Calculated properties

DD-r²SCAN gives a sulfur atom occupying an oxygen lattice site neighboring interstitial hydrogen (S_O–H_i) in beta-Ga2O3 [C2/m] (O site type: 3 × Ga at mean 1.91 Å, spin polarization 1 μB at q = +2 and 0 μB at q = +1) (remark: one charge is never the lowest (negative U); the pair isn't bound at some charges; the host also self-traps holes; such barriers missed their lab check, and real ones can be far lower) a classical hole capture barrier at charge +1 from the configuration coordinate diagram of 0.05 eV and an Eb (Marcus), hole capture, q = +1 of 0.03 eV.